Simulation summary

β-Si3N4(0001) with 6.0 NH2 and 6.0 NH per nm², band of the N-H stretch of hydrogen-bonded NH2 bonded to Hf and Si (one mode per cell) at the reacting site after the step N-H* + HfI4 → N-HfI3* + HI, 1.5 nm² cell
functional: GGA-PBEsol
remark: such values missed their lab check in r2SCAN+rVV10; the product may have lower forms
harmonic vibrational frequency: 2997 cm-1

ferroelectric orthorhombic hafnium dioxide, complex formed by Ti incorporated on the Hf sublattice and N incorporated on the O sublattice, charge +3, at a 3-fold site of O, C1 symmetry, local vibrational mode: the only one
functional: HSE06 at r2SCAN's lattice
remark: its lab check passed, but had no case like this; the structure may be metastable in r2SCAN
harmonic frequency: 1000 cm-1

low-cristobalite SiO2(101) (single-silanol coverage: 4.9 nm⁻²), band of the bend of OH bonded to Mg and Si (one mode per cell) at the reacting site after the step O-SiMe3* + MgCp2 → O-Mg(C5H5)* + Si(C5H5)Me3 (earlier: SiMe3(NMe2) binds at O-H and loses NMe2 as HNMe2), cell area 1.6 nm²
functional: r2SCAN+rVV10
remark: such values missed their lab check in r2SCAN+rVV10; the product may have lower forms
harmonic vibrational frequency: 994 cm-1

α-gallium mononitride, complex formed by an interstitial Be atom and Be incorporated on the Ga sublattice, charge +1, Cs symmetry, local vibrational mode: the highest of 10, shared by the defect's Be and Be
functional: PBEsol at r2SCAN's lattice
harmonic frequency: 1050 cm-1

zinc-blende GaAs in F-43m, Si on As's site next to a vacancy of As, charge +2, Cs symmetry, local vibrational mode: the 3rd highest of 3, mainly a stretch of Ga-Si
functional: HSE06 at r2SCAN's lattice
vibrational wavenumber in the harmonic approximation using a cell with 64 sites and a single k point: 348 cm-1

zinc-blende CdTe in F-43m, P on Te's site next to a vacancy of Cd, charge -2, C3v symmetry, local vibrational mode: the 2nd highest of 2
functional: HSE06 at r2SCAN's lattice
remark: may lie within the host's longitudinal optical band
vibrational wavenumber in the harmonic approximation using a cell with 64 sites and a single k point: 165 cm-1

bare rhodium (111) substrate, band of the symmetric C-H stretch of CH3 bonded to Al and Rh (one mode per cell) at the reacting site before the step Cl* + AlMe2* → AlMe2Cl (earlier: AlMe2Cl monomer dissociates at its bond to Cl), cell area 1.0 nm²
functional: GGA-PBEsol
remark: such values missed their lab check in r2SCAN+rVV10
harmonic vibrational frequency: 2861 cm-1

zincite (zinc monoxide), complex formed by S incorporated on the O sublattice and Na incorporated on the Zn sublattice, charge +1, C1 symmetry, local vibrational mode: the 2nd highest of 3 found about its light atoms, in a phonon gap
functional: r²SCAN
remark: its lab check passed, but had no case like this
harmonic frequency: 313 cm-1
harmonic frequency with ³⁴S substituted for the defect's ³²S: 307 cm-1

a-InGaZnO4 with 6.9 surface OH sites per nm², band of the bend of OH bonded to two Zn (mixed with the bend of OH bonded to Ga; the higher in wavenumber of 2 such; one mode per cell) at the reacting site after the step O-H* + O-ZnEt* → (O)2Zn* + C2H6 (earlier: ZnEt2 binds at O-H and loses Et as C2H6), cell area 1.2 nm²
functional: rev-vdW-DF2
remark: such values missed their lab check in r2SCAN+rVV10; one small patch, and a learned potential made the glass; the product may have lower forms
harmonic vibrational frequency: 922 cm-1

ZrSiO4 in I41/amd, interstitial H, charge -1, C2h symmetry, local vibrational mode: the 2nd highest of 2, a bend or wag of H across its bonds to Si and Si
functional: PBEsol at r2SCAN's lattice
harmonic frequency: 1343 cm-1

monoclinic zirconium oxide, complex formed by an interstitial H atom and Ta incorporated on the Zr sublattice, charge -1, C1 symmetry, local vibrational mode: the highest of 3, mainly a stretch of Ta-H
functional: HSE06 at r2SCAN's lattice
harmonic frequency: 1725 cm-1

H-terminated Si(100)-(2×1) (one H per dimer atom), band of the bend of CH bonded to two C (mixed with the C-C stretch of CH bonded to two C; the 3rd highest in wavenumber of 7 such; 2 modes per cell) at the reacting site after the step Si-H* + CoCp2 → Si-C5H5* + CoH(C5H5), cell area 1.2 nm²
functional: GGA-PBEsol
remark: the product may have lower forms
intensity-weighted mean harmonic frequency: 1059 cm-1

bare tungsten (110) substrate, band of the W-O stretch of O bonded to C and two W (mixed with the skeletal bend at C bonded to O, Ru and three W; one mode per cell) at the reacting site after the step Ru(dmbd)(CO)3 → Ru(dmbd)(CO)2* + CO* (dmbd = 2,3-dimethylbutadiene), cell area 1.1 nm²
functional: GGA-PBEsol
remark: such values missed their lab check in r2SCAN+rVV10; the product may have lower forms
harmonic vibrational frequency: 317 cm-1

bare molybdenum (110) substrate, band of the torsion of CH3 bonded to three Mo (one mode per cell) at the reacting site after the step Pt(MeCp)Me3 → Pt(MeCp)Me2* + Me*, cell area 1.1 nm²
functional: rev-vdW-DF2
remark: such values missed their lab check in r2SCAN+rVV10; other bonds also changed, which the equation doesn't show; the product may have lower forms
harmonic vibrational frequency: 395 cm-1

cubic Y2O3 in Ia-3, Si on Y's site next to a vacancy of O, charge +3, C1 symmetry, local vibrational mode: the 3rd highest of 4, mainly a stretch of O-Si
functional: RPBE at r2SCAN's lattice
remark: its lab check passed, but had no case like this
harmonic frequency: 747 cm-1

ordered Hf0.5Zr0.5O2 in Pc, No. 7, complex formed by Y incorporated on the Hf sublattice and N incorporated on the O sublattice, polar orthorhombic phase, Hf and Zr in alternate (001) planes, charge +3, at a 3-fold site of O, C1 symmetry, local vibrational mode: the highest of 2
functional: r²SCAN
remark: its lab check passed, but had no case like this
harmonic frequency: 1132 cm-1
harmonic frequency ω with nitrogen-15 substituted for the defect's nitrogen-14 atom: 1111 cm-1
ω_harm (¹⁶O→¹⁸O, one O at 1.34 Å from defect N): 1112 cm-1

Si0.5Ge0.5(001)-2×1:H (termination intact outside the reaction site), band of the rock of GeH3 bonded to Si (mixed with the motion of the slab's own bonds; 4 modes per cell) at the reacting site after the step Ge2H6(g) → GeH3* + GeH3* (at the two atoms of one dimer (bare Si and bare Si)), cell area 2.5 nm²
functional: r2SCAN+rVV10
remark: the product may have lower forms
intensity-weighted mean harmonic frequency: 469 cm-1
harmonic vibrational frequency upon H-to-D isotopic substitution: 385 cm-1

bare anatase (101) face of TiO2, band of the Mo-O stretch of O bonded to Mo and two Ti (one mode per cell) at the reacting site after the step MoO2Cl2 → MoO2Cl* + Cl*, cell area 1.2 nm²
functional: r2SCAN+rVV10
remark: such values missed their lab check in r2SCAN+rVV10; the product may have lower forms
harmonic vibrational frequency: 775 cm-1

bare ruthenium (0001) substrate, band of the up-and-down vibration of H bonded to three Ru (mixed with the in-plane vibration of H bonded to three Ru; one mode per cell) at the reacting site after the step C5H5* → C5H4* + H* (earlier: Cp is adsorbed alone), cell area 1.0 nm²
functional: r2SCAN+rVV10
remark: such values missed their lab check in r2SCAN+rVV10; the product may have lower forms
harmonic vibrational frequency: 1204 cm-1
harmonic vibrational frequency upon H-to-D isotopic substitution: 855 cm-1

p(2×2)-O on Ir(111) at a quarter monolayer in fcc hollows, band of the Pt-C stretch of CH3 bonded to Pt (2 modes per cell) at the reacting site after the step Pt(MeCp)Me3 → C9H15Pt* + H* (Pt(MeCp)Me3 dissociates at a C-H bond of the ring's methyl), cell area 1.0 nm²
functional: r2SCAN+rVV10
remark: such values missed their lab check in r2SCAN+rVV10; the product may have lower forms
intensity-weighted mean harmonic frequency: 576 cm-1
harmonic vibrational frequency upon H-to-D isotopic substitution: 529 cm-1

α-aluminium oxide, complex formed by Y incorporated on the Al sublattice and C incorporated on the Al sublattice, charge -1, C1 symmetry, further mode above the host's phonon bands: the highest of 2, largest on an O with 2 Al and 1 Y as neighbours
functional: r²SCAN
remark: the structure may be metastable in r2SCAN
harmonic frequency: 938 cm-1

bare aluminum (111) substrate, band of the umbrella of CH3 bonded to Si (3 modes per cell) at the reacting site before the step SiMe3* → SiMe2* + Me* (earlier: SiMe3(NMe2) dissociates at its bond to NMe2), cell area 1.1 nm²
functional: r2SCAN+rVV10
remark: such values missed their lab check in r2SCAN+rVV10
intensity-weighted mean harmonic frequency: 1250 cm-1
harmonic vibrational frequency upon H-to-D isotopic substitution: 981 cm-1

cubic scandium(III) oxide in Ia-3, No. 206, complex formed by an interstitial H atom and the Sc vacancy, charge -2, C1 symmetry, local vibrational mode: the highest of 3, mainly a stretch of O-H
functional: RPBE at r2SCAN's lattice
remark: rough, as the stretch pulls hard on its neighbours
harmonic frequency: 3239 cm-1

diamond-cubic germanium, complex formed by an interstitial H atom and substitutional C, at the measured lattice, charge 0, C3v symmetry, local vibrational mode: the 2nd highest of 4, a bend or wag of H across its bond to C, 2-fold degenerate
functional: GGA-PBEsol
vibrational wavenumber in the harmonic approximation using a cell with 64 sites and a single k point: 879 cm-1